Within r²SCAN, monoclinic Ga2MnTiY2B (space group Cm) is found to have a bulk modulus of 81 GPa.